Calculated properties

tetragonal Pd5SbAs in P4/mmm, tetragonal
functional: DFT-r2SCAN
flat-surface solar absorptance: 41 %
plasmonic quality factor −ε_1/ε_2 at 800 nm: 0.00
reflectance R at λ = 800 nm: 55 %
light transmittance τ_v of a layer of thickness 10 nm under daylight illumination: 25 %
reflectivity difference ΔR between polarisations at λ = 800 nm: 6 points

rhombohedral zirconium nitride iodide in R-3m, rhombohedral
functional: r2SCAN+D4, averaged at 300 K
⟨m_h*⟩: 0.75 m₀

cubic LiPdH3 in Pm-3m, cubic
functional: DFT-r2SCAN
crystal density: 4.59 g/cm^3
signed distance to the hull of all other phases (positive above): 11 meV atom⁻¹
atomisation energy per atom: 2.84 eV atom⁻¹
total density of states (TDOS) at E_F: 0.11 per eV per atom

tetragonal MgPt in P4/mmm, tetragonal
functional: DFT-r2SCAN
average volume per atom: 15.5 Å3/atom

hexagonal CaCu5 in P6/mmm, hexagonal
functional: anisotropic Eliashberg theory in PBEsol
superconducting critical temperature T_c (anisotropic Migdal–Eliashberg): 0.0 K

CsKCd3O4 in Cm
functional: DFT-HSE06
calculated electronic band gap: 1.92 eV

tetragonal copper(I) vanadate in I-42m, tetragonal, temperature: 900, doping: 19
functional: r2SCAN's bands with HSE06's correction to the gap (without spin-orbit coupling)
calculated E_CBM − E_VBM of the bands used (negative for an overlap): 1.81 eV

ScIr3B in Pm-3m, compare: mixture
functional: LDA against the same mixture
E(compound) − E(competing-phase mixture) in DFT-LDA: 101 meV atom⁻¹

monoclinic AsPO4 in Cm, monoclinic
functional: DFT-r2SCAN
crystal density: 3.60 g/cm^3
signed distance to the hull of all other phases (positive above): 22 meV atom⁻¹
atomisation energy per atom: 4.79 eV atom⁻¹

tetragonal yttrium oxychloride in P4/nmm, tetragonal
functional: HSE06, of the electrons alone, at long wavelengths
birefringence: 0.062
refractive index (RI): 1.960

rhombohedral Li5NCl2 in R-3m, rhombohedral
functional: r2SCAN+D4
total magnetic moment per atom: 0.00 Bohr magnetons per atom

tetragonal CaLaTc4Si4 in P4/mmm, tetragonal
functional: r2SCAN, at 300 K with vibrations
equilibrium volume at 300 K (r2SCAN + phonons): 18.03 Å3/atom